Calculated properties

TiOSCl6 (space group P-1) by r²SCAN+U+rVV10 => effective electron mass at 18° to the [111] direction 4.8 m_e, electron effective mass at 17° from the b axis 7.2 m_e, effective electron mass at 18° to the [10−1] direction 9.9 m_e
RbCeTa2O7 (space group P4/mmm) by r²SCAN+U => conduction-band effective mass parallel to the ab plane 0.38 m_e
C4H6N6O (space group Cc) by r²SCAN+rVV10 => electron eff. mass (33° off the (100) normal) 4.6 m_e, effective electron mass at 15° to the [10−1] direction 9.8 m_e, m_e*[010] 41 m_e
C11H4F3NS (space group P-1) by r²SCAN+rVV10 => effective electron mass at 19° to the [011] direction 5.5 m_e, m_e* at 6° from a 8.8 m_e
Ni2PtS6 (space group C2/m) by r²SCAN+rVV10 => effective mass of electrons along the ab-plane normal 0.43 m_e, m_e*[010] 0.77 m_e, effective electron mass in the a direction 0.82 m_e
C16H12N2 (space group P2_1/c) by r²SCAN+rVV10 => m_e* at 5° from a 2.9 m_e, m_e*[010] 3.1 m_e, effective electron mass at 5° to the ab-plane normal 45 m_e
SnTe2S6 (space group C2/m) by r²SCAN+rVV10 => m_e*[010] 0.20 m_e, effective electron mass at 26° to the [101] direction 0.25 m_e, effective electron mass at 15° to the [10−1] direction 1.4 m_e
Cs3In3(PO4)4 (space group C2/c) by r²SCAN => effective electron mass at 16° to the ab-plane normal 0.47 m_e, m_e* at 16° from a 0.52 m_e, m_e*[010] 0.58 m_e